First-principles data

## ThRh2Ga (P6_3/mmc)
r2SCAN results
wavelength (dip in reflectance): 650 nm
reflectance (dip in reflectance): 51 %

## K3Na3CuBr8 (C2/m)
r²SCAN+rVV10 results
energy above hull: 52 meV/atom
cohesive energy: 3.02 eV/atom
density: 3.21 g/cm³

## Pd3Ag13 (Amm2)
r2SCAN results
mean Bader basin volume (Pd): 17.3 Å³
mean Bader basin volume (Ag): 16.6 Å³

## La2MgRh4Si3 (P-4m2)
r2SCAN results
field gradient Vzz (La): -6.39 ×10²¹ V/m²
field gradient's asymmetry (La): 0.79
quadrupole coupling size (La): 31.8 MHz
highest NQR line (La): 6.37 MHz
field gradient Vzz (Mg): 0.59 ×10²¹ V/m²
field gradient's asymmetry (Mg): 0.00

## SrPdGa6 (P4/mmm)
r2SCAN results
elastic constant (C11): 116 GPa
elastic constant (C12): 36.2 GPa
elastic constant (C13): 56.0 GPa
elastic constant (C33): 127 GPa
elastic constant (C44): 29.6 GPa
elastic constant (C66): 25.2 GPa

## Ti3MnFe4 (P4/mmm)
r2SCAN results
permittivity at 633 nm (ε1): 3.1
permittivity at 633 nm (ε2): 18

## TaNiSe3 (P21/m)
r²SCAN+rVV10 results
mean Bader charge (Ni): 0.24 e
mean Bader charge (Ta): 1.77 e
mean Bader charge (Se): -0.67 e

## ErMnSi (Pnma)
r2SCAN results
remark: 4f moments left out
log moment slope with log volume: 0.73
hydrostatic bulk modulus: 87.9 GPa

## FrRbSb3 (Fmmm)
r²SCAN+rVV10 results
mean electron mass: 0.57 m_e

## Zr3Mn2In3 (P-62m)
r2SCAN results
net moment: 0.54 μB/atom

## ScMg5 (C2/m)
r2SCAN results
energy of formation: 0.00 eV/atom

## RbPuO(AsO4) (C2/c)
r²SCAN+U results
quadrupole coupling size (As): 8.19 MHz
highest NQR line (As): 4.49 MHz